First-principles data

| Compound | Symmetry | Case | Theory | Remark | Average outward displacement of the defect's nearest neighbors [Å] | Maximum displacement of a host atom from its unrelaxed position [Å] |
|---|---|---|---|---|---|---|
| rhombohedral NpB2C | R-3m, #166 | neutral boron-on-carbon antisite defect, periodic cell with 24 atoms | GGA-PBEsol | - | 0.077 | 0.077 |
| tetragonal Li2ClBr | P-4m2, #115 | neutral bromine-on-chlorine antisite defect, periodic cell with 32 atoms | r²SCAN | - | 0.126 | 0.126 |
| tetragonal Ba8Bi5Te | I-4, #82 | neutral tellurium-on-bismuth antisite defect (site 2 of 2), periodic cell with 28 atoms | r²SCAN | - | 0.029 | 0.061 |
| W3Pt11 | Pm | neutral W vacancy (site 2 of 2), 28-atom cell | r²SCAN | - | 0.018 | 0.066 |
| tetragonal RhPtCu2 | P4/mmm, #123 | neutral rhodium vacancy, periodic cell with 32 atoms | r²SCAN | - | -0.049 | 0.070 |
| monoclinic La6As2SeS3 | C2/m, #12 | neutral sulfur-on-arsenic antisite defect, periodic cell with 36 atoms | r²SCAN | - | -0.019 | 0.027 |
| MgVRu2 | P4/mmm | neutral Ru vacancy, 32-atom cell | r²SCAN | - | -0.019 | 0.091 |
| Sc2IrCu | P4/mmm | neutral Ir vacancy, 32-atom cell | r²SCAN | - | -0.018 | 0.058 |
| Sr2SnGe2 | P4/mbm | neutral Ge-on-Sn antisite, 30-atom cell | r²SCAN | doubtful: the cell's symmetry or starting geometry may have kept it from a lower structure | -0.034 | 0.036 |
| rhombohedral Na2AgPbCl6 | R3, #146 | neutral silver-on-sodium antisite defect (site 2 of 2), periodic cell with 30 atoms | r²SCAN | - | -0.053 | 0.079 |
| tetragonal Ba3Zr2O6 | I4/mmm, #139 | neutral barium vacancy (8-fold site), periodic cell with 33 atoms | r²SCAN | - | 0.084 | 0.085 |
| monoclinic ZrPt6Zn5 | C2/m, #12 | neutral zinc vacancy (site 1 of 3), periodic cell with 36 atoms | r²SCAN | - | -0.040 | 0.112 |